crystal; method; remark; result
oxygen on +1.5%-strained Ru_ML/Re(0001); the mean of r²SCAN and BEEF-vdW; may be unconverged; change in work function at a coverage of 1/4 monolayer 0.52 eV
sample 4 of the contact of amorphous Ti0.33Si0.67 on silicon with Si replaced by As at plane 2, site 3 (4 Si neighbours); r²SCAN (VASP, relaxed); -; "impurity segregation energy from the bulk -0.543 eV; change in electron Schottky barrier height -0.523 eV; volume change on adding the dopant 0.988 Å3"
O hopping along Si²⁺-CH2(for O)-Si⁴⁺ at a Si(001)/SiO2 interface, model B (across 30: Si-O-Si 160°); PET-MAD (a learned potential); -; "energy change ΔE of the diffusion jump -0.337 eV; migration energy 1.89 eV"
phosphorus jump along the O–Ge–O linkage, where germanium replaces Si⁴⁺, around site 28 in model A of the Si(001)–SiO2 interface (Si–O–Si bond angles 148° and 148°); HSE06 (CP2K, on a learned potential's structure, spin orbit: False); -; "energy change ΔE of the diffusion jump -0.0756 eV; migration energy 1.43 eV"
O/W(110) at +4% strain; r²SCAN (VASP); -; "oxygen adsorption energy (θ = 1/4 ML) -4.37 eV; differential adsorption energy of oxygen on going from 1/4 to 1/2 monolayer -4.35 eV; change in work function at a coverage of 1/4 monolayer -0.08 eV; out-of-plane O vibration frequency at 1/4 monolayer 493 1/cm"
Σ7 (123) boundary in copper with sulfur replacing the host atom at its largest-volume site; PET-MAD (a learned potential); -; "per-defect segregation energy -0.349 eV; excess volume 0.914 Å"
Ge(Si2+ site)-O-Si4+ migration step of As in Si(111)/SiO2 interface structure A (strain -5.0%, across bridge 5, Si-O-Si = 130 deg); PET-MAD (a learned potential); -; "formation energy (reference: atom in c-Si) 3.38 eV; energy change ΔE of the diffusion jump 0.894 eV"
S for Ge in the film (site 3, with 4 Ti and 3 Si as neighbours) at a contact of amorphous Ti0.50(Si,Ge)0.50 on Si0.5Ge0.5, wide sample 3; a tunnelling model on HSE06 + spin-orbit coupling; -; log10(contact resistivity in ohm-cm²) -8.85